First-principles data

We ran DFT-LDA on TaTiSi4 [#12] and found that its electronic density of states near the Fermi level (within about 0.2 eV) is 0.501 states/eV per atom.
When In4NP2As [#156] is calculated with PET-MAD-S 1.6 (machine-learned potential), the atomic volume is 23.6 Å³/atom.